Simulation summary

| compound | symmetry | case | method | result |
|---|---|---|---|---|
| cubic spinel germanium nitride | - | - | LDA | theoretical band gap 2.15 eV |
| trigonal C2 Nb1 Si1 | P3m1 | +2% biaxial strain in the (0001) plane, other dimensions held | r2SCAN | mean distance to the nearest neighbour 1.981 Å; shortest distance from C to its first shell of neighbours 1.884 Å; longest distance from C to its first shell of neighbours 2.197 Å |